{"formula": "CH3CNHCH2* dissociation to CH3CNHCH* + H* at the (0001) surface of ruthenium", "xc": "optB88-vdW//rev-vdW-DF2", "remark": "not checked against measurements", "reaction energy relative to isolated adsorbed species, without coadsorbate interactions [eV]": -0.22}